Simulation summary

- transition state for conversion of RhF6 and N2H4 into Rh(NH2NH)F5 and HF by homogeneous vapor-phase protonolysis, quartet path: ωB97X-D3(BJ) Rh-F distance (breaking bond) 2.64 Å, Rh-F Mayer bond order (breaking bond) 0.19, H-N distance (breaking bond) 1.59 Å, H-N Mayer bond order (breaking bond) 0.12, Rh-N distance (forming bond) 2.77 Å, Rh-N Mayer bond order (forming bond) 0.26
- gaseous RhFCl2, name: dichlorofluororhodium: ωB97X-D3(BJ) Rh-F distance 1.832 Å, shortest Rh-Cl distance (center to ligand) 2.162 Å, longest Rh-Cl distance (center to ligand) 2.176 Å, Cl-Rh-Cl angle 99 degrees, smallest Cl-Rh-F angle 102 degrees, largest Cl-Rh-F angle 159 degrees